formula & symmetry & system & functional & remark & result & experiment \\
\hline
ZnTe & F4̄3m, #216 & temperature: 300 & Boltzmann equation in PET-MAD, on a structure that the potential relaxed and DFT didn't & - & average lattice thermal conductivity at 300 K from the Boltzmann transport equation with a machine-learned potential 28.28 W/m·K; MLIP-BTE lattice thermal conductivity κL in the best-conducting direction at 300 K 28.28 W/m·K; min. principal κL (300 K, BTE, MLIP) 28.28 W/m·K; ratio of κL along the most conductive direction to that along the least conductive at 300 K (Boltzmann transport, ML interatomic potential) 1.00; average lattice thermal conductivity without isotope scattering at 300 K from the Boltzmann transport equation with a machine-learned interatomic potential 29.66 W/m·K; mode-averaged relative phonon linewidth ⟨Γ/ω⟩ (MLFF + BTE, 300 K) 0.95 % & thermal conductivity = 0.18 W/(cm K) (cubic, 300 K) \\
Ba₃Nb₂O₇ & I4/mmm, #139 & temperature: 300 & Boltzmann equation in PET-OMat, on a structure that the potential relaxed and DFT didn't & without scattering by electrons or spins; metallic, and in good metals electrons carry most of the heat; the lattice part leaves out scattering by electrons, so may be too high & average lattice thermal conductivity at 300 K from the Boltzmann transport equation with a machine-learned potential 3.89 W/m·K; MLIP-BTE lattice thermal conductivity κL in the best-conducting direction at 300 K 4.58 W/m·K; min. principal κL (300 K, BTE, MLIP) 2.52 W/m·K; ratio of κL along the most conductive direction to that along the least conductive at 300 K (Boltzmann transport, ML interatomic potential) 1.82; average lattice thermal conductivity without isotope scattering at 300 K from the Boltzmann transport equation with a machine-learned interatomic potential 3.91 W/m·K; phonon thermal conductivity along a at 300 K from the BTE with MLIP force constants 4.58 W/m·K & - \\
Ga₄TiO₈ & C2/m, #12 & temperature: 300 & Boltzmann equation in PET-MAD, on a structure that the potential relaxed and DFT didn't & - & average lattice thermal conductivity at 300 K from the Boltzmann transport equation with a machine-learned potential 7.37 W/m·K; MLIP-BTE lattice thermal conductivity κL in the best-conducting direction at 300 K 13.52 W/m·K; min. principal κL (300 K, BTE, MLIP) 3.67 W/m·K; ratio of κL along the most conductive direction to that along the least conductive at 300 K (Boltzmann transport, ML interatomic potential) 3.69; average lattice thermal conductivity without isotope scattering at 300 K from the Boltzmann transport equation with a machine-learned interatomic potential 7.42 W/m·K; mode-averaged relative phonon linewidth ⟨Γ/ω⟩ (MLFF + BTE, 300 K) 4.23 % & - \\
Co₂FeO₄ & Imma, #74 & temperature: 300, grain: 50 & Boltzmann equation in PET-OMat, on a structure that the potential relaxed and DFT didn't & without scattering by spins & average lattice thermal conductivity at 300 K from the Boltzmann transport equation with a machine-learned potential 26.64 W/m·K; MLIP-BTE lattice thermal conductivity κL in the best-conducting direction at 300 K 27.22 W/m·K; min. principal κL (300 K, BTE, MLIP) 26.00 W/m·K; ratio of κL along the most conductive direction to that along the least conductive at 300 K (Boltzmann transport, ML interatomic potential) 1.05; average lattice thermal conductivity without isotope scattering at 300 K from the Boltzmann transport equation with a machine-learned interatomic potential 26.69 W/m·K; phonon thermal conductivity along a at 300 K from the BTE with MLIP force constants 27.22 W/m·K & - \\
TbGa3(BO3)4 & R32 & temperature: 300 & Boltzmann equation in PET-OMat, on a structure that the potential relaxed and DFT didn't & - & average lattice thermal conductivity at 300 K from the Boltzmann transport equation with a machine-learned potential 3.39 W/m·K; MLIP-BTE lattice thermal conductivity κL in the best-conducting direction at 300 K 4.34 W/m·K; min. principal κL (300 K, BTE, MLIP) 2.92 W/m·K; ratio of κL along the most conductive direction to that along the least conductive at 300 K (Boltzmann transport, ML interatomic potential) 1.49; average lattice thermal conductivity without isotope scattering at 300 K from the Boltzmann transport equation with a machine-learned interatomic potential 3.44 W/m·K; mode-averaged relative phonon linewidth ⟨Γ/ω⟩ (MLFF + BTE, 300 K) 2.33 % & - \\
HgTe & F4̄3m, #216 & temperature: 300 & Boltzmann equation in PET-MAD, on a structure that the potential relaxed and DFT didn't & - & average lattice thermal conductivity at 300 K from the Boltzmann transport equation with a machine-learned potential 1.35 W/m·K; MLIP-BTE lattice thermal conductivity κL in the best-conducting direction at 300 K 1.35 W/m·K; min. principal κL (300 K, BTE, MLIP) 1.35 W/m·K; ratio of κL along the most conductive direction to that along the least conductive at 300 K (Boltzmann transport, ML interatomic potential) 1.00; average lattice thermal conductivity without isotope scattering at 300 K from the Boltzmann transport equation with a machine-learned interatomic potential 1.36 W/m·K; mode-averaged relative phonon linewidth ⟨Γ/ω⟩ (MLFF + BTE, 300 K) 6.92 % & thermal conductivity = 2 W/(m K) (298 K, undoped) \\
Cu₂SiSe₃ & Cc, #9 & temperature: 300 & Boltzmann equation in PET-MAD, on a structure that the potential relaxed and DFT didn't & - & average lattice thermal conductivity at 300 K from the Boltzmann transport equation with a machine-learned potential 3.10 W/m·K; MLIP-BTE lattice thermal conductivity κL in the best-conducting direction at 300 K 3.60 W/m·K; min. principal κL (300 K, BTE, MLIP) 2.61 W/m·K; ratio of κL along the most conductive direction to that along the least conductive at 300 K (Boltzmann transport, ML interatomic potential) 1.38; average lattice thermal conductivity without isotope scattering at 300 K from the Boltzmann transport equation with a machine-learned interatomic potential 3.13 W/m·K; mode-averaged relative phonon linewidth ⟨Γ/ω⟩ (MLFF + BTE, 300 K) 4.09 % & - \\
Li₃CuO₃ & P4₂/mnm, #136 & temperature: 300 & Boltzmann equation in PET-OMat, on a structure that the potential relaxed and DFT didn't & - & average lattice thermal conductivity at 300 K from the Boltzmann transport equation with a machine-learned potential 4.95 W/m·K; MLIP-BTE lattice thermal conductivity κL in the best-conducting direction at 300 K 5.29 W/m·K; min. principal κL (300 K, BTE, MLIP) 4.27 W/m·K; ratio of κL along the most conductive direction to that along the least conductive at 300 K (Boltzmann transport, ML interatomic potential) 1.24; average lattice thermal conductivity without isotope scattering at 300 K from the Boltzmann transport equation with a machine-learned interatomic potential 4.98 W/m·K; mode-averaged relative phonon linewidth ⟨Γ/ω⟩ (MLFF + BTE, 300 K) 5.31 % & - \\
Cu₃V₂O₈ & P1̄, #2 & temperature: 300 & Boltzmann equation in PET-OMAD, on a structure that the potential relaxed and DFT didn't & - & average lattice thermal conductivity at 300 K from the Boltzmann transport equation with a machine-learned potential 2.61 W/m·K; MLIP-BTE lattice thermal conductivity κL in the best-conducting direction at 300 K 3.55 W/m·K; min. principal κL (300 K, BTE, MLIP) 1.75 W/m·K; ratio of κL along the most conductive direction to that along the least conductive at 300 K (Boltzmann transport, ML interatomic potential) 2.03; average lattice thermal conductivity without isotope scattering at 300 K from the Boltzmann transport equation with a machine-learned interatomic potential 2.61 W/m·K; mode-averaged relative phonon linewidth ⟨Γ/ω⟩ (MLFF + BTE, 300 K) 6.10 % & - \\
Y2O3 & Ia-3 & temperature: 300 & Boltzmann equation in PET-OMat, on a structure that the potential relaxed and DFT didn't & - & average lattice thermal conductivity at 300 K from the Boltzmann transport equation with a machine-learned potential 11.23 W/m·K; MLIP-BTE lattice thermal conductivity κL in the best-conducting direction at 300 K 11.23 W/m·K; min. principal κL (300 K, BTE, MLIP) 11.23 W/m·K; ratio of κL along the most conductive direction to that along the least conductive at 300 K (Boltzmann transport, ML interatomic potential) 1.00; average lattice thermal conductivity without isotope scattering at 300 K from the Boltzmann transport equation with a machine-learned interatomic potential 11.23 W/m·K; mode-averaged relative phonon linewidth ⟨Γ/ω⟩ (MLFF + BTE, 300 K) 1.60 % & thermal conductivity = 13.6 W/(m K) (single crystal) \\
Mg₃ZnS₄ & P4̄3m, #215 & temperature: 300 & Boltzmann equation in PET-MAD, on a structure that the potential relaxed and DFT didn't & - & average lattice thermal conductivity at 300 K from the Boltzmann transport equation with a machine-learned potential 21.41 W/m·K; MLIP-BTE lattice thermal conductivity κL in the best-conducting direction at 300 K 21.41 W/m·K; min. principal κL (300 K, BTE, MLIP) 21.41 W/m·K; ratio of κL along the most conductive direction to that along the least conductive at 300 K (Boltzmann transport, ML interatomic potential) 1.00; average lattice thermal conductivity without isotope scattering at 300 K from the Boltzmann transport equation with a machine-learned interatomic potential 22.87 W/m·K; mode-averaged relative phonon linewidth ⟨Γ/ω⟩ (MLFF + BTE, 300 K) 0.64 % & - \\
AgZn2GaSe4 & I-42m & temperature: 300 & Boltzmann equation in PET-MAD, on a structure that the potential relaxed and DFT didn't & - & average lattice thermal conductivity at 300 K from the Boltzmann transport equation with a machine-learned potential 3.07 W/m·K; MLIP-BTE lattice thermal conductivity κL in the best-conducting direction at 300 K 3.19 W/m·K; min. principal κL (300 K, BTE, MLIP) 2.82 W/m·K; ratio of κL along the most conductive direction to that along the least conductive at 300 K (Boltzmann transport, ML interatomic potential) 1.13; average lattice thermal conductivity without isotope scattering at 300 K from the Boltzmann transport equation with a machine-learned interatomic potential 3.10 W/m·K; mode-averaged relative phonon linewidth ⟨Γ/ω⟩ (MLFF + BTE, 300 K) 2.19 % & - \\
In₂Se₂S & Cc, #9 & temperature: 300 & Boltzmann equation in PET-MAD, on a structure that the potential relaxed and DFT didn't & - & average lattice thermal conductivity at 300 K from the Boltzmann transport equation with a machine-learned potential 2.77 W/m·K; MLIP-BTE lattice thermal conductivity κL in the best-conducting direction at 300 K 3.32 W/m·K; min. principal κL (300 K, BTE, MLIP) 2.18 W/m·K; ratio of κL along the most conductive direction to that along the least conductive at 300 K (Boltzmann transport, ML interatomic potential) 1.52; average lattice thermal conductivity without isotope scattering at 300 K from the Boltzmann transport equation with a machine-learned interatomic potential 2.79 W/m·K; mode-averaged relative phonon linewidth ⟨Γ/ω⟩ (MLFF + BTE, 300 K) 1.38 % & - \\
In₂GaP₃ & I4̄m2, #119 & temperature: 300 & Boltzmann equation in PET-MAD, on a structure that the potential relaxed and DFT didn't & - & average lattice thermal conductivity at 300 K from the Boltzmann transport equation with a machine-learned potential 39.41 W/m·K; MLIP-BTE lattice thermal conductivity κL in the best-conducting direction at 300 K 42.96 W/m·K; min. principal κL (300 K, BTE, MLIP) 32.32 W/m·K; ratio of κL along the most conductive direction to that along the least conductive at 300 K (Boltzmann transport, ML interatomic potential) 1.33; average lattice thermal conductivity without isotope scattering at 300 K from the Boltzmann transport equation with a machine-learned interatomic potential 40.13 W/m·K; mode-averaged relative phonon linewidth ⟨Γ/ω⟩ (MLFF + BTE, 300 K) 0.33 % & - \\
SnO₂ & Pbcn, #60 & temperature: 300, grain: 20 & Boltzmann equation in PET-MAD, on a structure that the potential relaxed and DFT didn't & - & average lattice thermal conductivity at 300 K from the Boltzmann transport equation with a machine-learned potential 27.71 W/m·K; MLIP-BTE lattice thermal conductivity κL in the best-conducting direction at 300 K 31.12 W/m·K; min. principal κL (300 K, BTE, MLIP) 24.49 W/m·K; ratio of κL along the most conductive direction to that along the least conductive at 300 K (Boltzmann transport, ML interatomic potential) 1.27; average lattice thermal conductivity without isotope scattering at 300 K from the Boltzmann transport equation with a machine-learned interatomic potential 28.81 W/m·K; mode-averaged relative phonon linewidth ⟨Γ/ω⟩ (MLFF + BTE, 300 K) 0.69 % & SnO2 (P42/mnm): thermal conductivity = 30.3 W/(m K) (ceramic, 311 K, 98% SnO2, bulk density 6.62 g/cm3) \\
Cu₂NiTeO₆ & Ibca, #73 & temperature: 300 & Boltzmann equation in PET-OMat, on a structure that the potential relaxed and DFT didn't & without scattering by spins & average lattice thermal conductivity at 300 K from the Boltzmann transport equation with a machine-learned potential 1.86 W/m·K; MLIP-BTE lattice thermal conductivity κL in the best-conducting direction at 300 K 2.11 W/m·K; min. principal κL (300 K, BTE, MLIP) 1.70 W/m·K; ratio of κL along the most conductive direction to that along the least conductive at 300 K (Boltzmann transport, ML interatomic potential) 1.24; average lattice thermal conductivity without isotope scattering at 300 K from the Boltzmann transport equation with a machine-learned interatomic potential 1.87 W/m·K; phonon thermal conductivity along a at 300 K from the BTE with MLIP force constants 1.70 W/m·K & - \\